## Li5CuO4 [C2/m], neutral Li vacancy (site 2 of 3), 40-atom cell
HSE06 results
remark: doubtful: the k-points may have missed a band edge, or a crossing of bands
computed energy separation between the highest filled and lowest empty states: 0.135 eV

## Ga2Al3BAs6 [Pm], lead at the gallium position (PbGa) (site 2 of 2), substituted fraction x = 1/4
LDA results
computed energy separation between the highest filled and lowest empty states: 0.000 eV